[DFT (LDA)] LaScGa₂ [Fm-3m]: N(E) within ~0.2 eV of E_F = 0.497 states/eV per atom, mean magnitude of the group velocity on the Fermi surface = 4.160 10⁵ m/s
[DFT (LDA)] BaCa₄Cd [P4/mmm], -1.5% isotropic strain within the (001) plane: N(E) within ~0.2 eV of E_F = 1.337 states/eV per atom
[optPBE-vdW] Pb₃Ge₃Si₂ [Pmm2], fixed Sn₃Ge₃Si₂ cell: N(E) within ~0.2 eV of E_F = 0.144 states/eV per atom
[TASK] MoPdNi₂Ge₂ [P4mm], -1.5% uniaxial deformation along [001], cell otherwise fixed: N(E) within ~0.2 eV of E_F = 0.735 states/eV per atom
[optB86b-vdW] HfTi₂B₆ [P6/mmm]: N(E) within ~0.2 eV of E_F = 0.139 states/eV per atom
[HSE03] MoNiAl2 [Fm-3m]: N(E) within ~0.2 eV of E_F = 0.702 states/eV per atom, mean magnitude of the group velocity on the Fermi surface = 5.062 10⁵ m/s
[DFT (PBEsol)] AgIr7 [P4/mmm]: N(E) within ~0.2 eV of E_F = 0.857 states/eV per atom
[hybrid DFT (HSE06)] SrPtGa₂ [R-3m]: N(E) within ~0.2 eV of E_F = 0.679 states/eV per atom, mean magnitude of the group velocity on the Fermi surface = 4.732 10⁵ m/s
[DFT (PBEsol)] VCu₂ [Immm], fixed VNi₂ cell: N(E) within ~0.2 eV of E_F = 0.801 states/eV per atom, mean magnitude of the group velocity on the Fermi surface = 2.644 10⁵ m/s, polarization-averaged intraband plasma energy = 4.475 eV, (ρλ)_avg over directions = 9.296 10⁻¹⁶ Ω m²
[HSEsol] ordered SnSi₁.₅Ge₀.₅C₂ [R3m]: N(E) within ~0.2 eV of E_F = 0.084 states/eV per atom
[hybrid DFT (HSE06)] CsAuF₅ [C2/m]: N(E) within ~0.2 eV of E_F = 0.049 states/eV per atom
[OFR2] Pd2In [Fd-3m]: N(E) within ~0.2 eV of E_F = 0.713 states/eV per atom
[hybrid DFT (HSE06)] Sc₃ZrSb₂ [P-4m2]: N(E) within ~0.2 eV of E_F = 0.542 states/eV per atom
[HSE06+D3(BJ)] TaWSe3Te [P3m1], +1.5% shear strain between [0001] and [1-100]: N(E) within ~0.2 eV of E_F = 0.430 states/eV per atom, energy difference ΔE with respect to the unstrained lattice = 0.332 meV atom⁻¹, shear stress τ = 0.352 GPa
[r2SCAN+D3(BJ)-ATM] Nb₂GaC MAX phase, +2.4% isotropic strain within the (11-20) plane: N(E) within ~0.2 eV of E_F = 0.432 states/eV per atom, energy difference ΔE with respect to the unstrained lattice = 18.02 meV atom⁻¹, average in-plane stress (tensile positive) = 8.172 GPa
[TASK] Hf₅Ga₂C₃ [R-3m]: N(E) within ~0.2 eV of E_F = 0.200 states/eV per atom